Task: estimate the MACE-MPA-0 (machine-learned potential) result for In$_{2}$Cu$_{9}$Ge (P4/mmm).
Answer: elastic constant C44 51.28 GPa, Poisson's ratio (Hill average) 0.351, longitudinal speed of sound in a polycrystal 4.341 km/s, transverse speed of sound in a polycrystal 2.083 km/s and elastic Debye temperature 290.1 K

Q: What does PET-OMAD-S (machine-learned potential) give for ZrVCN (R3m)?
A: The elastic constant C44 is 178.3 GPa, the Poisson's ratio (Hill average) is 0.245, the longitudinal speed of sound in a polycrystal is 8.261 km/s, the transverse speed of sound in a polycrystal is 4.803 km/s and the elastic Debye temperature is 727.9 K.

Q: What does MACE-MPA-0 (machine-learned potential) give for Sr2RuSe4 (I4/mmm)?
A: The elastic constant C44 is 8.65 GPa, the Poisson's ratio (Hill average) is 0.402, the longitudinal speed of sound in a polycrystal is 3.506 km/s, the transverse speed of sound in a polycrystal is 1.419 km/s and the elastic Debye temperature is 159.7 K.

Q: What does MACE-MPA-0 (machine-learned potential) give for Hf4Fe3Co (P4/mmm)?
A: The elastic constant C44 is 73.10 GPa, the Poisson's ratio (Hill average) is 0.269, the longitudinal speed of sound in a polycrystal is 4.437 km/s, the transverse speed of sound in a polycrystal is 2.493 km/s and the elastic Debye temperature is 332.0 K.

Q: What does MACE-MPA-0 (machine-learned potential) give for Bi$_{3}$FeRh$_{4}$La$_{2}$ (P$\bar{4}$m2) (remark: not the ground state)?
A: The elastic constant C44 is 23.72 GPa, the Poisson's ratio (Hill average) is 0.405, the longitudinal speed of sound in a polycrystal is 3.475 km/s, the transverse speed of sound in a polycrystal is 1.389 km/s and the elastic Debye temperature is 166.3 K.

Q: What does EAM (force field) give for Al$_{8}$Au (I4/mmm)?
A: The elastic constant C44 is 26.67 GPa, the Poisson's ratio (Hill average) is 0.366, the longitudinal speed of sound in a polycrystal is 4.962 km/s, the transverse speed of sound in a polycrystal is 2.278 km/s and the elastic Debye temperature is 298.7 K.

Task: estimate the PET-OMAD-S (machine-learned potential) result for ordered Mg$_{0.5}$Hg$_{0.5}$PbP$_{2}$ (I$\bar{4}$) (constrained to the MgHgSn$_{2}$P$_{4}$ lattice).
Answer: elastic constant C44 28.46 GPa, Poisson's ratio (Hill average) 0.370, longitudinal speed of sound in a polycrystal 3.876 km/s, transverse speed of sound in a polycrystal 1.760 km/s and elastic Debye temperature 202.5 K

Q: What does MACE-MPA-0 (machine-learned potential) give for Rh$_{2}$YGeP (I4mm)?
A: The elastic constant C44 is 50.33 GPa, the Poisson's ratio (Hill average) is 0.316, the longitudinal speed of sound in a polycrystal is 5.249 km/s, the transverse speed of sound in a polycrystal is 2.722 km/s and the elastic Debye temperature is 355.2 K.

Q: What does MACE-MPA-0 (machine-learned potential) give for Ba2IrAl (R3m)?
A: The elastic constant C44 is 3.01 GPa, the Poisson's ratio (Hill average) is 0.311, the longitudinal speed of sound in a polycrystal is 2.155 km/s, the transverse speed of sound in a polycrystal is 1.129 km/s and the elastic Debye temperature is 110.5 K.

Task: estimate the PET-OMat-S (machine-learned potential) result for AlCuCo$_{2}$ (P4/mmm).
Answer: elastic constant C44 144.1 GPa, Poisson's ratio (Hill average) 0.312, longitudinal speed of sound in a polycrystal 5.946 km/s, transverse speed of sound in a polycrystal 3.108 km/s and elastic Debye temperature 459.9 K

Q: What does PET-OMAD-S (machine-learned potential) give for Sn$_{3}$La$_{4}$ (R$\bar{3}$) (constrained to the La$_{4}$Zn$_{3}$ lattice)?
A: The elastic constant C44 is 15.85 GPa, the Poisson's ratio (Hill average) is 0.377, the longitudinal speed of sound in a polycrystal is 3.975 km/s, the transverse speed of sound in a polycrystal is 1.767 km/s and the elastic Debye temperature is 201.9 K.

Q: What does PET-OMAD-S (machine-learned potential) give for Ga$_{2}$NbTiAs$_{2}$ (P4mm)?
A: The elastic constant C44 is 48.96 GPa, the Poisson's ratio (Hill average) is 0.286, the longitudinal speed of sound in a polycrystal is 5.260 km/s, the transverse speed of sound in a polycrystal is 2.877 km/s and the elastic Debye temperature is 375.3 K.